Computed values

Compound & System & Method & Remark & Harmonic vibrational frequency [cm^-1] \\
\hline
SiO2(101) (α-cristobalite, 4.9 single silanols/nm²) & band of the antisymmetric In-C stretch of CH3 bonded to In (mixed with the bend of OH bonded to In and Si; one mode per cell) at the reacting site after the step O-SiMe3* + InMe3 → O-InMe2* + SiMe4 (earlier: SiMe3(NMe2) binds at O-H and loses NMe2 as HNMe2), supercell cross-section 1.6 nm² & r²SCAN+rVV10 & such values missed their lab check in r2SCAN+rVV10; the product may have lower forms; less sure, as it couples to atoms that were held & 542 \\